First-principles data

formula & space group & system & functional & remark & mean outward relaxation of the nearest neighbours around the defect [Å] & largest host-atom relaxation distance [Å] \\
\hline
Ti2TaMo3 & P3m1 & neutral titanium on the tantalum site (TiTa), 36-site supercell & r2SCAN & - & -0.005 & 0.017 \\
Hf2BN & Cmcm & neutral hafnium monovacancy (VHf) (5-fold site), 32-site supercell & r2SCAN & - & 0.099 & 0.125 \\
Zn6S2SeTe3 & Cm & neutral selenium on the tellurium site (SeTe) (site 2 of 3), 36-site supercell & r2SCAN & - & -0.131 & 0.156 \\
Sn2GeSi & Cm & neutral germanium on the silicon site (GeSi) (site 1 of 3), 24-site supercell & PBEsol & - & 0.035 & 0.045 \\
ZrCu5Al7 & C2 & neutral copper on the aluminum site (CuAl) (next to 6 Al and 4 Cu), 26-site supercell & r2SCAN & - & -0.049 & 0.161 \\
Fe3RhSb8 & P2/m & neutral iron monovacancy (VFe) (site 2 of 2), 24-site supercell & PBEsol & - & -0.029 & 0.114 \\
HfZrRuRh & F-43m & neutral Hf-on-Zr antisite, 32-atom cell & r2SCAN & - & -0.018 & 0.028 \\
Pd3AuTe8 & C2/m & neutral palladium monovacancy (VPd) (site 2 of 2), 36-site supercell & r2SCAN & - & 0.226 & 0.328 \\
Sr3HfV2O9 & P-3m1 & neutral oxygen monovacancy (v_O) (next to 2 V), 30-site supercell & r2SCAN & - & 0.081 & 0.268 \\
InGa3As4 & Pm & neutral arsenic on the indium site (AsIn), 32-site supercell & r2SCAN & - & 0.003 & 0.097 \\
HfTi3Ge4 & Pmmm & neutral hafnium on the titanium site (HfTi) (next to 8 Ge and 4 Ti), 32-site supercell & r2SCAN & - & 0.047 & 0.077 \\
Hf3IrAu2Al3 & P31m & neutral Hf-on-Au antisite, 27-atom cell & r2SCAN & - & 0.047 & 0.146 \\
TaSi2 & P3_212 & neutral tantalum monovacancy (VTa), 27-site supercell & r2SCAN & - & -0.076 & 0.172 \\
Al5As4Sb & Imm2 & neutral antimony on the aluminum site (SbAl) (next to 4 As), 30-site supercell & r2SCAN & - & 0.283 & 0.342 \\
vacancy-ordered double perovskite Cs2TeBr6 & Fm-3m & neutral tellurium monovacancy (VTe), 36-site supercell & r2SCAN & - & -0.387 & 2.694 \\
FePt3Ni8 & P2/m & neutral iron on the platinum site (FePt) (next to 2 Fe and 10 Ni), 24-site supercell & r2SCAN & - & -0.041 & 0.075 \\
Y3PdNiCuAl3 & P3 & neutral Ni-on-Al antisite, 27-atom cell & r2SCAN & - & -0.020 & 0.097 \\
SnSi2Ge3 & P21 & neutral Sn-on-Ge antisite (next to 1 Si and 3 Sn), 24-atom cell & r2SCAN & - & 0.122 & 0.164 \\
Ca2NH & Fd-3m & neutral calcium monovacancy (VCa), 32-site supercell & r2SCAN & - & 0.188 & 0.287 \\
Pd3Cu13 & Amm2 & neutral palladium on the copper site (PdCu) (site 3 of 7), 32-site supercell & r2SCAN & - & 0.035 & 0.058 \\
CaCr2B6 & Immm & neutral Cr vacancy, 27-atom cell & r2SCAN & - & -0.024 & 0.062 \\
Y6Se2S3 & P-1 & neutral yttrium monovacancy (VY) (next to 3 S and 3 Se), 33-site supercell & r2SCAN & - & -0.001 & 0.062 \\
Pt4NiAu & P4/mmm & neutral nickel monovacancy (VNi), 24-site supercell & r2SCAN & - & -0.031 & 0.050 \\
Ta2NbW4 & Cm & neutral niobium on the tantalum site (NbTa) (14-fold site), 28-site supercell & r2SCAN & - & 0.002 & 0.010 \\
TaPdZn2 & P4/mmm & neutral zinc on the tantalum site (ZnTa), 32-site supercell & r2SCAN & - & -0.021 & 0.060 \\
Li2MgGeS4 & I-4 & neutral sulfur on the germanium site (SGe), 32-site supercell & HSE06 & - & 0.055 & 0.059 \\
Zr2Br3Cl3 & P-62m & neutral Zr-on-Br antisite, 24-atom cell & r2SCAN+D3(BJ) & - & -0.473 & 0.795 \\
YMnVSi2 & I-4m2 & neutral manganese on the vanadium site (Mn_V), 25-site supercell & r2SCAN & doubtful & 0.003 & 0.053 \\
SrIn2N2 & P6_3/mmc & neutral indium on the strontium site (InSr), 40-site supercell & r2SCAN & - & -0.091 & 0.092 \\
FeMnAl2 & P4/mmm & neutral Fe-on-Mn antisite, 32-atom cell & r2SCAN & doubtful & -0.033 & 0.083 \\
SnGe5Te6 & Pm & neutral Te vacancy (site 1 of 4), 24-atom cell & r2SCAN & - & -0.639 & 3.414 \\
NaAlSi & P4/nmm & neutral silicon on the aluminum site (SiAl), 24-site supercell & r2SCAN & - & -0.062 & 0.063 \\